First-principles data

| crystal | system | theory | remark | result |
|---|---|---|---|---|
| Si(100)-(2×1), with one H on each dimer atom | etch step (*Si)2(*SiH)SiF + HF(g) → (*Si)2SiF2 + *SiH2 (HF breaking the Si-Si dimer bond; biaxially strained by +2%), 1.23 nm² cell | HSE06-D3(BJ)//r2SCAN+rVV10 with a ωB97M-V cluster correction | not checked against measurements | reactant adsorption energy (negative if bound) -0.34 eV; E_rxn (product minus isolated reactants) -1.66 eV |
| α-cristobalite SiO2(101) with 4.9 single silanols per nm² | etch step (*O)SiF3 + CH2F2(g) → *OCH2F + SiF4(g) (CH2F2 breaking the last Si-O back bond; once the site has reacted with 2 HF), 1.63 nm² cell | RPBE//r2SCAN+rVV10 | not checked against measurements | reactant adsorption energy (negative if bound) 0.02 eV; relative energy of the separated products (separated reactants = 0) -0.18 eV; overall reaction energy at the best site identified (reactants and products both separated) -0.29 eV; ΔE (separated reactants → adsorbed products) 0.08 eV; desorption energy E_des of the volatile product -0.26 eV |
| hydroxyl-terminated β-Ga₂O₃(010), 5.8 terminal OH and 5.8 bridging OH per nm² | reaction O-H* + InMe2(dmp) → O-InMe(dmp)* + CH4 (first ligand exchange; dmp = 3-dimethylaminopropyl), A = 1.37 nm² per surface cell | RPBE//r2SCAN+rVV10 | not checked against measurements | adsorption energy before reaction (negative if bound) 0.57 eV; ΔE_rxn from the separated reactants to the separated products, at the most favourable site found -0.79 eV |
| hydroxylated monoclinic HfO2(-111), with 2.3 terminal OH and 2.3 bridging OH per nm² | reaction O-H* + Hf(NMe2)4 → O-Hf(NMe2)3* + HNMe2 (first ligand exchange), 1.31 nm² cell | HSE06-D3(BJ)//r2SCAN+rVV10 | not checked against measurements | adsorption energy before reaction (negative if bound) -3.15 eV; reaction energy after desorption of the gaseous product, relative to the separated reactants -3.66 eV; ΔE_rxn from the separated reactants to the adsorbed products, prior to desorption -3.44 eV |